First-principles data

[HSE] polar orthorhombic (Pca21) ZrO2 with Si on 3.12% of the cation sites and Ce on 3.12% of the cation sites, stress-free, one quasi-random Zr30SiCeO64 cell (remark: not checked against measurements): a-axis lattice parameter = 5.294 Å, b-axis lattice parameter = 5.056 Å, c-axis lattice constant = 5.084 Å
[rev-vdW-DF2] dissociation of adsorbed CH2NH into CH2N* and H* on Al-terminated ZrAl3(110) (D0₂₃ structure): stretched N-H bond length in the TS geometry (bond breaking) = 1.46 Å, magnitude of the imaginary vibrational wavenumber at the saddle point, slab kept rigid = 1302 cm-1, net QTAIM charge on the adsorbate in the transition state = -1.95 e, ZPE(TS) − ZPE(reactant state) = -0.20 eV
[harmonic transition-state theory on r²SCAN+rVV10//rev-vdW-DF2] the reaction CO2* → CO* + O* on Rh(100) (remark: the same calculation in rev-vdW-DF2 missed its lab check on barriers): 200 °C forward rate constant, log10(k/s⁻¹) = 9.4, 300 °C forward rate constant, log10(k/s⁻¹) = 10.1, 400 °C forward rate constant, log10(k/s⁻¹) = 10.6, log₁₀(k_−1/s⁻¹), reverse step, per site with θ = 1 for each reacting adsorbate, T = 300 °C = 2.8, reactive sticking coefficient at 300 °C (log10) = -0.2
[transition-state theory on PBEsol with r²SCAN+rVV10's prefactor] single Ti atom adsorbed on the Au(111) surface at a biaxial tensile strain of 3% (remark: not checked against measurements; the adatom is metastable, as it's lower once it enters or rearranges the surface; functionals disagree on its spin): rate constant k_hop(25 °C) per path, easiest direction = 2e+08 s⁻¹, rate constant k_hop(100 °C) per path, easiest direction = 1.4e+09 s⁻¹, rate constant k_hop(250 °C) per path, easiest direction = 1.4e+10 s⁻¹, rate constant k_hop(400 °C) per path, easiest direction = 5e+10 s⁻¹
[harmonic transition-state theory on optB88-vdW//rev-vdW-DF2] the reaction CH2CH2NH2* → CHCH2NH2* + H* on Co/Si-terminated CoSi2(110) (remark: the same calculation in rev-vdW-DF2 missed its lab check on barriers): 200 °C forward rate constant, log10(k/s⁻¹) = 4.1, 300 °C forward rate constant, log10(k/s⁻¹) = 5.7, 400 °C forward rate constant, log10(k/s⁻¹) = 6.8, log₁₀(k_−1/s⁻¹), reverse step, per site with θ = 1 for each reacting adsorbate, T = 300 °C = 6.9
[r²SCAN] amorphous 3:1:1 indium-gallium-zinc oxide, In atom (with a share of the trapped electrons; neighbours O at 2.08, 2.26 and 2.45 Å; H at 2.03 Å; nearest metal Ga at 2.71 Å; 1.5 Å from the defect) at an O vacancy with one H 2.7 Å away (charge -1; as H on metal; the missing O was bonded to 2 In and 1 Ga; the metals nearest to the vacant site are In at 1.5 Å, Ga at 1.7 Å, In at 2.9 Å, Zn at 3.2 Å and In at 3.3 Å) (remark: a learned potential made the glass; metals trap two of the electrons, and in HSE06 such forms are almost never as stable as charge +1; includes a lasting rearrangement of the glass): number of s electrons gained within the atom's sphere on introducing the defect = 0.17
[RPBE on r²SCAN geometries] initially bare Ge(100), with buckled dimers (p(2×2)), then modified (added HCl: 0.8 per nm²), recoil ejection of H from the surface, kick along the outward normal to the H atom, which has 1 H-Ge bond to the surface and lies 0.52 Å below the highest atom, 1.28 nm² cell at 0 K (remark: the same calculation in r2SCAN missed its lab check on differences between elements' cohesive energies): unrelaxed removal energy of neutral H (all atoms fixed) = 2.91 eV
[PBEsol + Kubo-Greenwood] Cu (space group Fm-3m), randomly placed Ta atoms on Cu sites, 5.8 per 100 lattice sites, atoms at rest, averaged over directions: residual (zero-temperature) resistivity = 85.0 μΩ-cm, residual electrical resistivity normalized by defect concentration = 15 μΩ cm per % of sites